First-principles data

PBEsol ΔSCF on r2SCAN+rVV10 geometries predicts that a C atom (in C14H18Ru; bonded to 3 H and C; one of 2 alike) of reacted Ru(EtCp)2 (rearranged) on adsorbate-free Ru (0001) facet (surface coverage 0.99 nm⁻²) (remark: its lab check passed, but had no case like this; other products may be lower; the hole is probably overscreened in this small cell; a charge-transfer final state, so the main line may lie higher) has a core-level C 1s binding energy (from the Fermi level, calibrated to one measured line) of 285.36 eV.